First-principles data

- KRbS$_{3}$ (100) [Cmc2$_{1}$, #36], 11.0 Å slab: SCAN (remark: doubtful: it includes the strain energy of another functional's geometry) specific surface energy 0.31 J/m²
- SnSi$_{5}$Ge$_{6}$ [Pm, #6]: PBEsol (remark: doubtful: the gap is so narrow that the bands may be inverted) CBM effective mass 0.27 m_e